DFT results

* KSeAsS (Cc): PBE0 theoretical bandgap energy 2.98 eV
* Na4BaP2 (R-3m), at the lattice parameters of Na4BaAs2: HSE theoretical bandgap energy 1.35 eV
* silver indium telluride (I-42m), +0.5% (110) biaxial strain: DD-r²SCANH theoretical bandgap energy 1.93 eV; vs experiment: unstrained AgInTe2 (I-42d): band gap = 1.0 eV (approximate)
* BeMg3Te4 (Cm): HSE theoretical bandgap energy 3.13 eV
* YCu2Al (R-3m): SCAN theoretical bandgap energy 0.00 eV
* Mg3S2Se (Immm): rVV10 theoretical bandgap energy 2.13 eV
* kesterite BeCu2SnS4: evGW@r²SCAN theoretical bandgap energy 1.72 eV
* Be3CdTe4 (P-43m), on the lattice of Be3ZnTe4: HSE theoretical bandgap energy 2.53 eV
* BSiAsN4 (R3), on the lattice of BSiPN4: r²SCAN+rVV10 theoretical bandgap energy 4.86 eV
* Ca4YScTe6 (C2/m): HSE theoretical bandgap energy 0.00 eV
* Cs3TaO2S2 (Imm2), at a pressure of 1 GPa: TASK theoretical bandgap energy 4.97 eV
* GeInSbSe (P3m1), on the lattice of GeGaSbSe: B3PW91 theoretical bandgap energy 0.98 eV